Simulation summary

| formula | symmetry | functional | total magnetic moment per atom [μ_B/atom] |
|---|---|---|---|
| YFe4Ga8 | I4/mmm | r2SCAN meta-GGA | 0.00 |
| Zn2Cu2Ti2Zr | C2/m, No. 12 | r2SCAN meta-GGA | 0.00 |
| NiNa5O2S | P4/mmm, No. 123 | r2SCAN meta-GGA | 0.00 |
| Rb2LiTiSb2 | Ibam | r2SCAN+rVV10 | 0.00 |
| CsNp(AsO4)2 | P-3 | r2SCAN+U | 0.17 |
| CuAsTeO6 | P-31c, No. 163 | r2SCAN+U | 0.00 |
| Ni9MnY2 | P4/mmm, No. 123 | r2SCAN meta-GGA | 0.56 |
| GaVIr2 | P4/mmm, No. 123 | r2SCAN meta-GGA | 0.00 |
| Al4Ni15Fe | P4/mmm, No. 123 | r2SCAN meta-GGA | 0.45 |
| Ga6Ni6Mg | Immm, No. 71 | r2SCAN meta-GGA | 0.05 |
| Al2MnI2Cl6 | C2/m, No. 12 | r2SCAN+U+rVV10 | 0.00 |
| CoCu2LaBa2O7 | Pmmm, No. 47 | r2SCAN+U | 0.00 |
| Mn2Li2N3 | C2/m, No. 12 | r2SCAN meta-GGA | 0.00 |
| K2NaCeCl6 | P21/c | r2SCAN+U | 0.10 |
| AgLi2P4O12 | P-1, No. 2 | r2SCAN meta-GGA | 0.00 |
| Tl2HgVCl6 | I4/m | r2SCAN+U+rVV10 | 0.30 |
| SnCu2KF8 | P-1, No. 2 | r2SCAN meta-GGA | 0.08 |
| NpLaRb2Te4 | P2/m, No. 10 | r2SCAN+rVV10 | 0.00 |
| Cr3Sc2Si4 | P21/c, No. 14 | r2SCAN meta-GGA | 0.24 |
| Sc3TiCu4 | P4/mmm | r2SCAN meta-GGA | 0.00 |
| Cu3Rh2Ba | Cmcm, No. 63 | r2SCAN meta-GGA | 0.00 |
| V2CrSe2S4 | Pc, No. 7 | r2SCAN+rVV10 | 0.00 |
| In3Tl6Br14 | P3, No. 143 | r2SCAN+rVV10 | 0.00 |
| Sn6Fe6Sc | P6/mmm, No. 191 | r2SCAN meta-GGA | 0.00 |